DFT results

With PBEsol, we obtain for Cd8S6TeSe (Pm) (on the lattice of Hg8S6TeSe) (remark: without LO-TO splitting) a top zone-centre optical mode of 277 1/cm.
Calculations on O5 Se1 Ti6 (P-62m, hexagonal) with CHGNet 0.3.0 (machine-learned potential) (remark: without LO-TO splitting) yield a top zone-centre optical mode of 399 1/cm.
With r2SCAN, we obtain for Al2 O6 W1 (P-31m, trigonal) (pressure: 5 GPa) (remark: without LO-TO splitting) a top zone-centre optical mode of 900 1/cm.
Calculations on Ir3Zn (Pmmm) with PBEsol (remark: without LO-TO splitting) yield a top zone-centre optical mode of 212 1/cm.
With r2SCAN, we obtain for AuCuGa2Se4 (I-4) (on the lattice of AuCuIn2Se4) (remark: without LO-TO splitting) a top zone-centre optical mode of 203 1/cm.
With SevenNet-l3i5 (machine-learned potential), we obtain for F1 Na1 O4 S1 Zn1 (C2/c, monoclinic) (remark: without LO-TO splitting) a top zone-centre optical mode of 1063 1/cm.
With PBEsol, we obtain for Mg1 Se3 Zn2 (I-4m2, tetragonal) (remark: without LO-TO splitting) a top zone-centre optical mode of 321 1/cm.
Calculations on O8 Sn1 Sr1 V2 (P-3m1, trigonal) (-4.5% (11-20) biaxial strain) with r2SCAN (remark: without LO-TO splitting) yield a top zone-centre optical mode of 1001 1/cm.